Q: What does EAM (force field) give for CoPt4Ni (P4/mmm)?
A: The Hill shear modulus is 68.31 GPa, the Hill Young's modulus EH is 187.4 GPa, the C11 is 360.6 GPa, the C12 is 185.3 GPa, the C13 is 214.3 GPa and the C33 is 266.1 GPa.

Task: estimate the PET-OMAD-S (machine-learned potential) result for NaBeP (P4/nmm, #129).
Answer: Hill shear modulus 36.58 GPa, Hill Young's modulus EH 88.85 GPa, C11 126.8 GPa, C12 28.12 GPa, C13 25.88 GPa and C33 71.02 GPa

Task: estimate the PET-OMAD-S (machine-learned potential) result for MoPd3 (Pmm2, #25).
Answer: Hill shear modulus 78.01 GPa, Hill Young's modulus EH 209.6 GPa, Voigt-Reuss-Hill Poisson ratio ν_VRH 0.344, polycrystalline longitudinal sound velocity 5.260 km s⁻¹, transverse sound velocity vt of the polycrystalline aggregate 2.567 km s⁻¹ and Debye temperature from elastic constants 351.6 K

Q: What does PBEsol give for CdHg4SSe4 (Imm2)?
A: The Hill shear modulus is 14.58 GPa, the Hill Young's modulus EH is 40.09 GPa, the Voigt-Reuss-Hill Poisson ratio ν_VRH is 0.374, the polycrystalline longitudinal sound velocity is 3.112 km s⁻¹, the transverse sound velocity vt of the polycrystalline aggregate is 1.395 km s⁻¹ and the Debye temperature from elastic constants is 154.3 K.

Task: estimate the PET-OMat-S (machine-learned potential) result for Ti2NiPd5 (I4/mmm, #139).
Answer: Hill shear modulus 88.79 GPa, Hill Young's modulus EH 228.2 GPa, max. Γ phonon freq. (computed cell) 249.4 cm^-1, mixing energy relative to TiNi3 and TiPd3 in the Pm-3m structure 27.18 meV per atom, Voigt-Reuss-Hill Poisson ratio ν_VRH 0.285 and polycrystalline longitudinal sound velocity 5.499 km s⁻¹

Task: estimate the SevenNet-0 (machine-learned potential) result for NaAgPtCl6 (P312, #149).
Answer: Hill shear modulus 6.56 GPa, Hill Young's modulus EH 17.50 GPa, C11 31.99 GPa, C12 19.63 GPa, C13 9.87 GPa and C33 21.97 GPa

Task: estimate the MACE-MPA-0 (machine-learned potential) result for WNi2Cu (P4/mmm, #123).
Answer: Hill shear modulus 73.26 GPa, Hill Young's modulus EH 194.4 GPa, C11 314.9 GPa, C12 131.6 GPa, C13 156.9 GPa and C33 199.3 GPa

Task: estimate the PBEsol result for Cu2ZnSiSTe3 (Cm, #8).
Answer: Hill shear modulus 28.33 GPa, Hill Young's modulus EH 74.20 GPa, Voigt-Reuss-Hill Poisson ratio ν_VRH 0.309, polycrystalline longitudinal sound velocity 4.287 km s⁻¹, transverse sound velocity vt of the polycrystalline aggregate 2.252 km s⁻¹ and Debye temperature from elastic constants 261.4 K

Q: What does PBEsol give for RbOsF6 (R-3m)?
A: The Hill shear modulus is 6.47 GPa, the Hill Young's modulus EH is 16.86 GPa, the C11 is 26.40 GPa, the C12 is 12.12 GPa, the C13 is 6.53 GPa and the C33 is 26.06 GPa.

Q: What does PET-MAD-S 1.6 (machine-learned potential) give for AgCuAl6 (P4/mmm, #123)?
A: The Hill shear modulus is 38.43 GPa, the Hill Young's modulus EH is 101.8 GPa, the C11 is 147.0 GPa, the C12 is 77.94 GPa, the C13 is 66.22 GPa and the C33 is 156.7 GPa.

Task: estimate the EAM (force field) result for AgCu3Al2 (Cmmm, #65) (remark: doubtful: it relaxed to a cell whose proportions differ from the given one's by over 8%).
Answer: Hill shear modulus 32.75 GPa, Hill Young's modulus EH 89.74 GPa, Voigt-Reuss-Hill Poisson ratio ν_VRH 0.370, polycrystalline longitudinal sound velocity 4.888 km s⁻¹, transverse sound velocity vt of the polycrystalline aggregate 2.220 km s⁻¹ and Debye temperature from elastic constants 304.3 K

Q: What does MACE-MPA-0 (machine-learned potential) give for PtSbTe (Pmn21, #31)?
A: The Hill shear modulus is 32.64 GPa, the Hill Young's modulus EH is 86.90 GPa, the Voigt-Reuss-Hill Poisson ratio ν_VRH is 0.331, the polycrystalline longitudinal sound velocity is 3.646 km s⁻¹, the transverse sound velocity vt of the polycrystalline aggregate is 1.832 km s⁻¹ and the Debye temperature from elastic constants is 208.4 K.

Q: What does PBEsol give for AuIn3P2Te2 (P-4m2, #115)?
A: The Hill shear modulus is 20.35 GPa, the Hill Young's modulus EH is 54.59 GPa, the C11 is 85.84 GPa, the C12 is 36.91 GPa, the C13 is 48.67 GPa and the C33 is 76.46 GPa.

Task: estimate the rVV10 result for SnB2O3Br2 (P31m, #157).
Answer: Hill shear modulus 23.77 GPa, Hill Young's modulus EH 61.16 GPa, C11 179.1 GPa, C12 90.93 GPa and C13 11.41 GPa

Task: estimate the PET-OMAD-S (machine-learned potential) result for In3As2N (I-4m2, #119).
Answer: Hill shear modulus 28.57 GPa, Hill Young's modulus EH 75.61 GPa, C11 122.5 GPa, C12 38.08 GPa, C13 58.37 GPa and C33 88.55 GPa

Q: What does PET-OMat-S (machine-learned potential) give for LaYGa2 (P4/mmm)?
A: The Hill shear modulus is 24.87 GPa, the Hill Young's modulus EH is 65.31 GPa, the C11 is 69.37 GPa, the C12 is 53.58 GPa, the C13 is 50.13 GPa and the C33 is 77.83 GPa.

Q: What does PET-OMat-S (machine-learned potential) give for Sr2HgP2 (I4/mmm)?
A: The Hill shear modulus is 9.95 GPa, the Hill Young's modulus EH is 27.18 GPa, the C11 is 65.06 GPa, the C12 is 25.53 GPa, the C13 is 8.06 GPa and the C33 is 90.83 GPa.

Q: What does PBEsol give for Zn2Hg4STe5 (P3m1, #156)?
A: The Hill shear modulus is 16.31 GPa, the Hill Young's modulus EH is 43.75 GPa, the C11 is 70.29 GPa, the C12 is 33.44 GPa, the C13 is 30.78 GPa and the C33 is 83.28 GPa.

Q: What does PET-OMAD-S (machine-learned potential) give for Ge8SiC (Imm2, #44)?
A: The Hill shear modulus is 45.85 GPa, the Hill Young's modulus EH is 115.4 GPa, the Voigt-Reuss-Hill Poisson ratio ν_VRH is 0.258, the calculated Vickers hardness (empirical relation) is 6.923 GPa, the polycrystalline longitudinal sound velocity is 5.216 km s⁻¹ and the transverse sound velocity vt of the polycrystalline aggregate is 2.978 km s⁻¹.

Q: What does PET-OMat-S (machine-learned potential) give for CaCuIn5 (P4/mmm, #123)?
A: The Hill shear modulus is 14.49 GPa, the Hill Young's modulus EH is 38.43 GPa, the C11 is 56.03 GPa, the C12 is 25.18 GPa, the C13 is 27.71 GPa and the C33 is 58.05 GPa.

Task: estimate the PET-OMat-S+D3(BJ) (machine-learned potential) result for AuS2Cl (C2221, #20).
Answer: Hill shear modulus 8.15 GPa, Hill Young's modulus EH 21.39 GPa and Voigt-Reuss-Hill Poisson ratio ν_VRH 0.312

Task: estimate the SevenNet-0 (machine-learned potential) result for InTiPt6 (P4/mmm, #123).
Answer: Hill shear modulus 48.10 GPa, Hill Young's modulus EH 134.0 GPa, C11 264.8 GPa, C12 190.2 GPa, C13 179.3 GPa and C33 250.5 GPa

Q: What does PET-OMAD-S (machine-learned potential) give for YAgGa (P63/mmc, #194)?
A: The Hill shear modulus is 37.54 GPa, the Hill Young's modulus EH is 96.70 GPa, the Voigt-Reuss-Hill Poisson ratio ν_VRH is 0.288, the polycrystalline longitudinal sound velocity is 4.179 km s⁻¹, the transverse sound velocity vt of the polycrystalline aggregate is 2.280 km s⁻¹ and the Debye temperature from elastic constants is 276.9 K.

Task: estimate the PET-OMat-S (machine-learned potential) result for VMnF6 (R-3, #148) (remark: not the ground state).
Answer: Hill shear modulus 10.70 GPa, Hill Young's modulus EH 24.59 GPa, C11 27.71 GPa, C12 -10.42 GPa, C13 13.12 GPa and C33 50.79 GPa